[r2SCAN meta-GGA] CoPt₄Ni₃Si₄ (space group Pm, no. 6): minimum distance from Ni to its nearest neighbors = 2.194 Å, d_max from Ni to its first coordination shell = 2.850 Å
[r2SCAN meta-GGA] NiAgCu₂ (space group P2/m, no. 10): minimum distance from Ni to its nearest neighbors = 2.603 Å, d_max from Ni to its first coordination shell = 2.667 Å